Crystal & Symmetry & System & Theory & Remark & Result \\
\hline
Hg$_2$U & P6/mmm & (10-11)-oriented surface, thickness t = 9.8 Å & MS-B86bl & - & DOS near E$_F$ (about ±0.2 eV) 1.809 states/eV per atom; near-E$_F$ spin polarization 46.40 %; largest local magnetic moment (spin contribution) 1.830 Bohr magnetons \\
Sn$_2$In$_2$Mg$_5$ & C2/m & - & PBEsol & - & DOS near E$_F$ (about ±0.2 eV) 0.403 states/eV per atom; polycrystalline shear modulus in the Voigt-Reuss-Hill approximation 19.56 GPa; E$_{VRH}$ 51.05 GPa; Hill-averaged Poisson ratio 0.305; longitudinal wave velocity of the polycrystalline aggregate 3.917 km/s; shear sound speed (polycrystalline) 2.074 km/s \\
AlAuCa & P-62m & (10-10)-oriented surface, thickness t = 6.2 Å & r²SCAN & doubtful & DOS near E$_F$ (about ±0.2 eV) 0.461 states/eV per atom \\
InPt$_2$Ca$_2$ & C2/c & - & r2SCAN+SOC & - & DOS near E$_F$ (about ±0.2 eV) 0.356 states/eV per atom \\